At the rev-vdW-DF2 level, HgPbSSe (R3m) shows an atomic volume of 32.2 Å³/atom. According to LDA, TiSi3O8 (P3m1) (remark: doubtful: it includes the strain energy of another functional's geometry) has a ΔH_f of -3.04 eV/atom.